DFT results

Compound & Symmetry & Case & Method & Remark & Result & measured \\
\hline
surface decomposition of CH2OH* to HCHO* + H* on the Si termination of NiSi2(111) & - & - & RPBE//rev-vdW-DF2 & - & activation barrier from the adsorbed reactant 1.13 eV & - \\
pseudomorphic Al on Ag(100) & - & 1 monolayer & r2SCAN+rVV10 & - & work function 4.66 eV; shortest distance from the first layer to substrate Ag 2.83 Å; Bader charge per atom of the first layer 0.39 e; magnitude of the top layer's Hirshfeld spin moment per atom 0.00 μB & - \\
pseudomorphic Al0.5Ga0.5N on GaN(0001) & - & Ga atom (bonded to 4 N at 1.96 to 1.97 Å; 6.0 Å into the Al0.5Ga0.5N from the interface at the N face (000-1) of GaN) in a stack & r2SCAN ΔSCF on HSE06 geometries & atoms' shifts narrowly missed their lab check; one small model of the interface; the alloy is an ordered stand-in; includes this model's interface dipole & core-level Ga 2p binding-energy shift (relative to the mean line inside the GaN) 0.20 eV & - \\
SiBr2I2* dissociation to SiBrI2* + Br* over the hexagonal MoSi2(10-11) surface with Si termination & - & - & RPBE//rev-vdW-DF2 & the surface itself rearranges; the reactant is unbound in this method, so this means little & activation barrier from the adsorbed reactant 0.78 eV & - \\
clean TiN(100) & - & reaction RuCp2 → C10H9Ru* + H* (by C-H scission, with the H going to the surface's N; RuCp2 = bis(cyclopentadienyl)ruthenium) at a full inhibitor layer of ethanol (bound by EtOH → C2H5O* + ½ H2; 6.7 per nm²), less one molecule per cell,, 1.78 nm² supercell & optB88-vdW//r2SCAN+rVV10 & not checked against measurements; a lower path may exist; its electronic state is in doubt & activation barrier (from the adsorbed state) 2.59 eV & - \\
amorphous SiO2 with 4.1 OH/nm² & - & reaction O-H* + MoO2Cl2 → O-MoO2Cl* + HCl at a full inhibitor layer of bis(dimethylamino)dimethylsilane (bound by SiMe2(NMe2)2 + H* → SiC4H12N* + C2H7N; 2.1 per nm²), supercell area 1.45 nm², p_gas = 10 Pa & transition-state theory on optB88-vdW//r2SCAN+rVV10 & not checked against measurements; one patch of a glass that a learned potential made; the slab has a lower form; with estimated vibrations & Arrhenius activation energy of the reaction from the adsorbed state (400 °C) 0.87 eV; log10 of the rate constant of the reaction from the adsorbed state in s⁻¹ (400 °C) 6.7; log10 of the reverse rate constant in s⁻¹ (400 °C) 10.9; log10 of the reaction probability per collision (400 °C) -4.6 & - \\
adsorbed SiHCl3 on the distorted bare c-TaN(100) surface & - & adsorbed as the whole molecule, 0.65 per square nanometre & r2SCAN+rVV10 & this method missed its lab check; partly dissociated, with a bond stretched by over 18%; the thin slab distorts; the surface is metastable, as it has a lower form; at best metastable, as a reacted form is lower in r2SCAN+rVV10 & adsorption energy (negative if bound) -3.04 eV & - \\
amorphous Si3N4 surface with 4.3 NH2 nm⁻² and 4.3 NH nm⁻² & - & reaction benzotriazole → C6H4N3* + H* (by N-H scission, opening one of the surface's Si-N bonds), 1.16 nm² supercell & r2SCAN+rVV10 & not checked against measurements; its edge-sharing tetrahedra may be unusually reactive; one patch of a glass that a learned potential made; the slab has a lower form & reaction energy (from the separated reactants to the adsorbed products) -0.82 eV & - \\
Rh & Fm-3m & zinc-vacancy complex (Zn_Rh–V_Rh), in the most stable geometry along its diffusion pathway & RPBE & a rival form or path lies close; the same calculation in PBEsol missed its lab check & lowest principal value of the elastic dipole (positive if it expands the crystal) -6.9 eV; middle principal value of the elastic dipole (positive if it expands the crystal) -6.5 eV; highest principal value of the elastic dipole (positive if it expands the crystal) -6.0 eV & - \\
Gd-substituted wurtzite AlN (8.33% cation-site substitution) & - & (0001) epitaxial film, -3% biaxial strain, alloy modeled by one Al44Gd4N48 SQS & r2SCAN+rVV10 & - & effective coordination number of Al 4.0; mean bond length of Al 1.874 Å; effective coordination number of Gd 4.0; mean bond length of Gd 2.187 Å; effective coordination number of N 3.8; mean bond length of N 1.880 Å & - \\
SrBi3 & Pm-3m & - & r2SCAN & without dispersion, so weakly bound layers or chains may lie too far apart & lattice constant a 5.053 Å & a = 5.042 Å (L1_2) \\
Mo(110) surface reaction step Zn(C2H5)2F(s) + MoOF3(s) → MoO(C2H5)F3(s) + Zn(C2H5)F(s), with (s) denoting an adsorbed surface species & - & - & harmonic transition-state theory on rev-vdW-DF2 & this method missed its lab check on barriers; a bond is so stretched that an adsorbate may be little more than its pieces; the barrier may be far too high, as the path may not begin at the reactant's lowest pose; only an estimate, as no saddle converged & log10 of the forward rate constant in s⁻¹ (200 °C, per site at unit coverages) -1.5; log10 of the forward rate constant in s⁻¹ (300 °C, per site at unit coverages) 1.0; log10 of the forward rate constant in s⁻¹ (400 °C, per site at unit coverages) 2.7 & - \\